PET-OMat-S (machine-learned potential) predicts that a neutral Ga antisite on the La site (Ga_La) in Ga3InLa2Ni4 [#115] (30-atom supercell, elemental reference states) has a defect formation energy of 2.7 eV.

r2SCAN meta-GGA gives Sb on the P site (Sb_P) (site 1 of 6) in AsGa3In4P6 [#160] (1 of 18 replaced) a calculated widest gap near the Fermi level of 0.663 eV and a calculated gap between filled and empty levels of 0.663 eV.